1. monoclinic HfO2, cadmium atom occupying a hafnium lattice site (Cd_Hf), net magnetization 1 μB (q = -1), 0 μB (q = -2): DD-r2SCAN (remark: one charge is never the lowest (negative U); such values missed their lab check) Eem^vert (e⁻ capture, initial q = -1) 3.66 eV, E_abs for electron photoemission to the conduction band from q = -2 (vertical) 6.07 eV
2. wurtzite GaN in P63mc, interstitial W, net spin 1 μB at charge +1 and 0 μB at charge 0: DD-r2SCAN (remark: the same atoms are lower as another defect; such values missed their lab check) Eem^vert (e⁻ capture, initial q = +1) 0.10 eV, E_abs for electron photoemission to the conduction band from q = 0 (vertical) 1.19 eV, vertical emission energy for recombination of a valence band hole with the defect in charge state 0 2.50 eV, vertical photoionisation energy for hole release from charge state +1 3.59 eV
3. beta-Si3N4 in P63/m, Si on N's site, on the N site with 3 Si neighbours at a mean 1.74 Å, net spin 1 μB at charge 0 and 0 μB at charge -1, in a metastable form at charge 0: DD-r2SCAN (remark: one charge is never the lowest (negative U); such values missed their lab check) Eem^vert (e⁻ capture, initial q = 0) 2.60 eV, E_abs for electron photoemission to the conduction band from q = -1 (vertical) 4.81 eV, vertical emission energy for recombination of a valence band hole with the defect in charge state -1 2.14 eV, vertical photoionisation energy for hole release from charge state 0 4.35 eV
4. alpha-quartz SiO2 in P3221, vacancy of O, net spin 1 μB at charge +1 and 0 μB at charge 0, in a metastable form at charge +1: HISS (remark: one charge is never the lowest (negative U); such values missed their lab check) Eem^vert (e⁻ capture, initial q = +1) 4.33 eV, E_abs for electron photoemission to the conduction band from q = 0 (vertical) 8.72 eV, vertical emission energy for recombination of a valence band hole with the defect in charge state 0 0.25 eV, vertical photoionisation energy for hole release from charge state +1 4.64 eV
5. zinc-blende Si0.5Ge0.5, zinc interstitial (Zn_i), chemically ordered alloy, total spin moment of 0 μ_B in the +2 charge state and 1 μ_B in the +1 charge state: HSE06 hybrid DFT (remark: such energies were too low in their lab check) Eem^vert (e⁻ capture, initial q = +2) 0.92 eV, E_abs for electron photoemission to the conduction band from q = +1 (vertical) 0.95 eV, vertical emission energy for recombination of a valence band hole with the defect in charge state +1 0.14 eV, vertical photoionisation energy for hole release from charge state +2 0.17 eV
6. diamond cubic Si, hydrogen–gold complex (H_i–Au_Si), net magnetization 2 μB (q = 0), 1 μB (q = -1): r2SCAN meta-GGA (remark: the spin is unsure; such energies were too low in their lab check) Eem^vert (e⁻ capture, initial q = 0) 0.20 eV, E_abs for electron photoemission to the conduction band from q = -1 (vertical) 0.47 eV, vertical emission energy for recombination of a valence band hole with the defect in charge state -1 0.30 eV, vertical photoionisation energy for hole release from charge state 0 0.57 eV
7. β-Ga2O3, arsenic atom occupying an oxygen lattice site (As_O), O sublattice position coordinated by 3 Ga atoms, mean separation 1.91 Å, total spin magnetization 0 μB (charge state +1), 1 μB (charge state 0), metastable state of the +1 defect: HSE06 hybrid DFT (remark: a lower electronic state was found; one charge is never the lowest (negative U); the host also self-traps holes; such energies were too low in their lab check) vertical emission energy for recombination of a valence band hole with the defect in charge state 0 1.18 eV
8. monoclinic ZrO2 in P21/c, Te on O's site, on the O site with 4 Zr neighbours at a mean 2.21 Å, net spin 1 μB at charge +5 and 0 μB at charge +4, in a metastable form at charge +4: DD-r2SCAN (remark: it has rearranged away from the named sites; one charge is never the lowest (negative U); an unsure charge correction; the host also self-traps holes; such values missed their lab check) vertical emission energy for recombination of a valence band hole with the defect in charge state +4 0.77 eV, vertical photoionisation energy for hole release from charge state +5 2.62 eV
9. zinc-blende GaAs, hafnium atom occupying a gallium lattice site (Hf_Ga), net magnetization 0 μB (q = +1), 1 μB (q = 0): HISS (remark: such values missed their lab check) Eem^vert (e⁻ capture, initial q = +1) 0.21 eV, E_abs for electron photoemission to the conduction band from q = 0 (vertical) 0.38 eV, vertical emission energy for recombination of a valence band hole with the defect in charge state 0 1.34 eV, vertical photoionisation energy for hole release from charge state +1 1.51 eV
10. HfZrO4 in Pc, Y on Hf's site, net spin 1 μB at charge 0 and 0 μB at charge -1: HISS (remark: the same atoms are lower as another defect; such values missed their lab check) Eem^vert (e⁻ capture, initial q = 0) 3.99 eV
11. 2H-AlN, germanium atom occupying a nitrogen lattice site (Ge_N), net magnetization 2 μB (q = +1), 1 μB (q = 0): HSE06 hybrid DFT (remark: such energies were too low in their lab check) Eem^vert (e⁻ capture, initial q = +1) 2.46 eV, E_abs for electron photoemission to the conduction band from q = 0 (vertical) 4.03 eV, vertical emission energy for recombination of a valence band hole with the defect in charge state 0 1.57 eV, vertical photoionisation energy for hole release from charge state +1 3.13 eV